Formula, Space group, System, Functional, Result
(101)-oriented RhIrTi₄ surface, P4/mmm, 8.7 Å film, HSEsol+SOC, work function 3.37 eV
Au₅Pd₄, -, "(100) surface slab, about 8 Å thick ({110} on the underlying cubic axes), with Cu for the outermost Au", DFT-r2SCAN, work function 4.71 eV
Hf2Zr10AlGaSb4, Imm2, -, DFT-PBEsol, N(E) within ~0.4 eV of EF 0.482 states/eV per atom; maximum zone-centre vibrational frequency of the computational cell 421.8 cm^-1; excess enthalpy over a mechanical mixture of Amm2 HfZr₅GaSb₂ and Amm2 HfZr₅AlSb₂ -0.258 meV atom⁻¹
CuSc₆TeSe, P6̄, -, DFT (LDA), N(E) within ~0.4 eV of EF 1.185 states/eV per atom